Simulation summary

When Fe_Si in α-quartz SiO2 (P3221, no. 154) (charge +1, spin 3/2, about C2 symmetry, nucleus: O with 1 Si at 1.66 Å and 1 Fe at 1.69 Å, 1.69 Å from the atom with the most spin, mean of 2 alike) is calculated with HSE06 hybrid DFT, the principal component of A(¹⁷O) with the smallest absolute value is -14.6 MHz, the oxygen-17 hyperfine interaction tensor eigenvalue with the middle absolute value is -29.0 MHz, the ¹⁷O A-tensor eigenvalue of largest magnitude is -40.4 MHz and the A_iso^core(¹⁷O) is 5.64 MHz. When V_O-Y_Hf in monoclinic HfO2 (charge 0, spin 1/2, on the O site with 3 Hf at a mean 2.08 Å, about C1 symmetry, nucleus: O with 3 Hf at 2.04 to 2.18 Å, 3.73 Å from the atom with the most spin) is calculated with HSE06 hybrid DFT, the principal component of A(¹⁷O) with the smallest absolute value is -6.97 MHz, the oxygen-17 hyperfine interaction tensor eigenvalue with the middle absolute value is -7.40 MHz, the ¹⁷O A-tensor eigenvalue of largest magnitude is -11.9 MHz and the A_iso^core(¹⁷O) is 0.85 MHz.